Calculated properties

With G0W0@ωB97X-D3(BJ)//ωB97X-D3(BJ), we obtain for gaseous FeCl(CO)2 (name: dicarbonylchloroiron) (remark: not checked against measurements; a ground state's spin is unsure) a BE of occupied level 7 (levels counted from the highest, degeneracies grouped) of 10.6 eV, a BE of occupied level 8 (levels counted from the highest, degeneracies grouped) of 11.2 eV, a BE of occupied level 9 (levels counted from the highest, degeneracies grouped) of 11.3 eV, a BE of occupied level 10 (levels counted from the highest, degeneracies grouped) of 11.7 eV, a BE of occupied level 11 (levels counted from the highest, degeneracies grouped) of 12.0 eV and a BE of occupied level 12 (levels counted from the highest, degeneracies grouped) of 12.2 eV.
With r2SCAN ΔSCF on HSE06 geometries, we obtain for an O atom (bonded to 2 Si at 1.59 Å with an angle of 145°; 4.7 Å from the defect's centre; 5.8 Å into the amorphous SiO2 from the other interface) at an O vacancy (charge 0; 3.0 Å into the amorphous SiO2 from the interface) in a stack of orthorhombic Hf0.5Zr0.5O2(100)/amorphous SiO2 stack (remark: atoms' shifts narrowly missed their lab check; one small model of the interface; the alloy is an ordered stand-in; includes this model's interface dipole) an O 1s XPS shift relative to the mean line of pristine orthorhombic Hf0.5Zr0.5O2 of 1.73 eV.